r2SCAN+rVV10 run on Ag1 Cu1 Sn1 Te3(101) slab (P21/m, No. 11) (remark: perhaps lowered by a distortion) finished: surface energy = 0.42 J/m2
r2SCAN+rVV10 run on Ag2HgSnS4 (I-4), (211) surface (remark: perhaps lowered by a distortion) finished: surface energy = 0.52 J/m2
r2SCAN run on Mg8PtCd7Sn16P32 (P-4), (112) surface (remark: may be polar) finished: surface energy = 0.82 J/m2
r2SCAN+rVV10 run on Bi2 S3 Se1(130) slab (Cmc21, No. 36) finished: surface energy = 0.49 J/m2
r2SCAN run on Mg2 O8 Ti3(11-20) slab (P63mc, No. 186) finished: surface energy = 1.37 J/m2
r2SCAN run on Mn3Fe (Pmmm), (011) surface finished: surface energy = 2.17 J/m2
r2SCAN run on Al1 Mn1 Ta1(101) slab (Cmcm, No. 63) finished: surface energy = 2.38 J/m2
r2SCAN run on S3 Sc1 Y1(100) slab (Pnma, No. 62) finished: surface energy = 0.84 J/m2
r2SCAN run on Ba2 In2 Pd3 Pt1 Tl2(103) slab (Pm, No. 6) finished: surface energy = 0.70 J/m2
r2SCAN run on Ba2B3C15 (P63/mmc), (0001) surface finished: surface energy = 0.42 J/m2
r2SCAN run on chalcopyrite CuGaS2(110) slab (I-42d, No. 122) finished: surface energy = 0.54 J/m2
r2SCAN run on MnCo5Pt4 (Cmcm), (110) surface finished: surface energy = 2.02 J/m2